Q: What does r²SCAN give for the Sn_Al defect in orthorhombic SrAl2Se4 [Cccm] (1-in-16 replacement)?
A: The M_tot per cell is 1 μ_B and the largest local magnetic moment (spin contribution) is 0.183 μ_B.

Q: What does BEEF-vdW give for the Ge_Ga defect in cubic MnAu2Ga [Fm-3m] (1-in-8 replacement) (remark: doubtful)?
A: The M_tot per cell is 33.7 μ_B.

Q: What does TASK give for the Zr_Ba defect in hexagonal BaNiO3 [P6_3mc] (1-in-6 replacement)?
A: The M_tot per cell is 1.989 μ_B and the largest local magnetic moment (spin contribution) is 0.613 μ_B.

Q: What does r²SCAN give for the Au_Mg defect (site 1 of 2) in clinopyroxene MgGeO3 (1-in-8 replacement)?
A: The M_tot per cell is 1 μ_B and the largest local magnetic moment (spin contribution) is 0.544 μ_B.

Q: What does r²SCAN give for the I_Te defect (3-fold site) in triclinic BiTeO4 [P1] (1-in-8 replacement) (remark: doubtful)?
A: The M_tot per cell is 0.333 μ_B and the largest local magnetic moment (spin contribution) is 0.053 μ_B.

Task: estimate the AK13 result for the Nb_Hf defect in orthorhombic SrCaHf2O6 [Imm2] (1-in-6 replacement).
Answer: M_tot per cell 0.997 μ_B and largest local magnetic moment (spin contribution) 0.833 μ_B

Task: estimate the r²SCAN+D3(BJ)-ATM result for a neutral Na interstitial in NaN3 [R-3m] (32-atom cell).
Answer: M_tot per cell 1 μ_B and largest local magnetic moment (spin contribution) 0.072 μ_B

Task: estimate the r²SCAN result for the P_Mo defect in scheelite-type BaMoO4 [I4_1/a] (1-in-4 replacement).
Answer: M_tot per cell 1 μ_B and largest local magnetic moment (spin contribution) 0.190 μ_B

Task: estimate the GGA-PBEsol result for the neutral V_P defect (site 2 of 2) in triclinic MgMn2P2O8F2 [P1] (30-site supercell) (remark: doubtful: the cell isn't fully relaxed).
Answer: M_tot per cell 13 μ_B and largest local magnetic moment (spin contribution) 3.197 μ_B

Q: What does MS-PBEl give for the Cr_Mn defect in tetragonal perovskite KMnF3 [I4/mcm] (1-in-8 replacement)?
A: The M_tot per cell is 1 μ_B and the largest local magnetic moment (spin contribution) is 4.581 μ_B.

Task: estimate the r²SCAN result for the Te_Sb defect (site 2 of 2) in monoclinic Rb3KAg2Sb2 [Pm] (1-in-8 replacement) (remark: doubtful).
Answer: M_tot per cell 0.250 μ_B and largest local magnetic moment (spin contribution) 0.010 μ_B

Task: estimate the r²SCAN+rVV10 result for the Zn_Sc defect in wolframite-type ScTaO4 (1-in-4 replacement).
Answer: M_tot per cell 1 μ_B and largest local magnetic moment (spin contribution) 0.131 μ_B

Q: What does LDA give for a neutral Na interstitial in NaAgCl6 [P-1] (32-atom cell) (remark: doubtful)?
A: The M_tot per cell is 0.069 μ_B and the largest local magnetic moment (spin contribution) is 0.019 μ_B.

Task: estimate the r²SCAN+rVV10 result for the Fe_Si defect in ilmenite-type MgSiO3 (1-in-14 replacement).
Answer: M_tot per cell 4 μ_B and largest local magnetic moment (spin contribution) 3.348 μ_B

Q: What does LDA give for the Se_Cl defect in tetragonal ThNCl [P4/nmm] (1-in-16 replacement) (remark: doubtful)?
A: The M_tot per cell is 0.006 μ_B and the largest local magnetic moment (spin contribution) is 0.000 μ_B.

Q: What does r²SCAN give for the neutral V_Sb defect in rhombohedral Rb3K2AgSb2 [R-3m] (32-site supercell)?
A: The M_tot per cell is 1.001 μ_B and the largest local magnetic moment (spin contribution) is 0.024 μ_B.

Q: What does r²SCAN give for the Sb_S defect in tetragonal Be2SSe [I-42d] (1-in-8 replacement) (remark: doubtful)?
A: The M_tot per cell is 0.329 μ_B and the largest local magnetic moment (spin contribution) is 0.095 μ_B.

Task: estimate the SCAN result for the Pt_Bi defect (7-fold site) in beta-BiNbO4 (25% Pt doping).
Answer: M_tot per cell 1 μ_B and largest local magnetic moment (spin contribution) 0.558 μ_B

Task: estimate the r²SCAN+D4 result for the neutral V_As defect (site 6 of 8) in monoclinic InGa3Al4As8 [Pm] (64-site supercell).
Answer: M_tot per cell 0.999 μ_B and largest local magnetic moment (spin contribution) 0.121 μ_B

Task: estimate the r²SCAN+rVV10 result for the neutral Mo_i defect in tetragonal Fr2MoOCl5 [I4mm] (36-site supercell) (remark: doubtful: the moment doesn't fit the electron count, so bands are partly filled on this k-mesh).
Answer: M_tot per cell 6.136 μ_B and largest local magnetic moment (spin contribution) 1.971 μ_B

Q: What does r²SCAN+rVV10 give for vanadium replacing manganese in triclinic MnI4 [P-1] (1-in-6 replacement) (remark: doubtful: the moment doesn't fit the electron count, so bands are partly filled on this k-mesh)?
A: The M_tot per cell is 16.25 μ_B and the largest local magnetic moment (spin contribution) is 3.795 μ_B.

Task: estimate the r²SCAN+D3(BJ) result for the neutral Y_i defect in melilite-type Be2Y2SiO7 (48-site supercell).
Answer: M_tot per cell 1 μ_B and largest local magnetic moment (spin contribution) 0.263 μ_B

Task: estimate the BLYP result for the W_Mg defect in α-Mg3N2 (1-in-24 replacement).
Answer: M_tot per cell 1.99 μ_B and largest local magnetic moment (spin contribution) 1.142 μ_B

Task: estimate the vdW-DF result for the neutral Sb_i defect in trigonal LaPtSbO6 [P312] (54-site supercell).
Answer: M_tot per cell 1 μ_B and largest local magnetic moment (spin contribution) 0.239 μ_B

Q: What does HSE03 give for Sn substituting for W in MnWN2 [P63/mmc] (1 in 8) (remark: doubtful: the cells may be in different spin or electronic states, so their differences needn't come from the stated change)?
A: The M_tot per cell is 29.83 μ_B and the largest local magnetic moment (spin contribution) is 3.769 μ_B.

Q: What does OFR2 give for the neutral V_Cd defect (next to 1 O) in trigonal Cd2OS [P3m1] (36-site supercell) (remark: doubtful)?
A: The M_tot per cell is 0.499 μ_B and the largest local magnetic moment (spin contribution) is 0.090 μ_B.

Q: What does r²SCAN give for the Pb_Cu defect in delafossite CuAlO2 [R-3m] (11.1% Pb doping)?
A: The M_tot per cell is 0.930 μ_B and the largest local magnetic moment (spin contribution) is 0.073 μ_B.

Q: What does r²SCAN+rVV10 give for the Ni_Zn defect (site 2 of 2) in 4H-ZnS [P6_3mc] (1-in-16 replacement)?
A: The M_tot per cell is 2 μ_B and the largest local magnetic moment (spin contribution) is 1.369 μ_B.

Task: estimate the r²SCAN+rVV10 result for the Ag_Zn defect (site 2 of 2) in trigonal MgZn2O3 [P-3m1] (1-in-16 replacement).
Answer: M_tot per cell 1 μ_B and largest local magnetic moment (spin contribution) 0.381 μ_B

Task: estimate the PBEsol+D3(BJ) result for the Cd_Al defect (4-fold site) in monoclinic MgInAlO4 [Cm] (1-in-4 replacement).
Answer: M_tot per cell 0.935 μ_B and largest local magnetic moment (spin contribution) 0.123 μ_B

Task: estimate the r²SCAN result for the Y_Ti defect in MgAgAs-type TiPtGe (1-in-8 replacement) (remark: doubtful: the moment doesn't fit the electron count, so bands are partly filled on this k-mesh).
Answer: M_tot per cell 0.691 μ_B and largest local magnetic moment (spin contribution) 0.086 μ_B

Task: estimate the GGA-PBEsol result for the Au_Ni defect in wolframite-type NiMoO4 [P2/c] (1-in-4 replacement) (remark: not the ground state; doubtful: the moment doesn't fit the electron count, so bands are partly filled on this k-mesh).
Answer: M_tot per cell 5.64 μ_B and largest local magnetic moment (spin contribution) 1.466 μ_B